alpha-CuN3 (geometry optimized with r2SCAN) was studied in r²SCAN with independent particles and G0W0's gap, at long wavelengths, where its refractive index equals 2.28.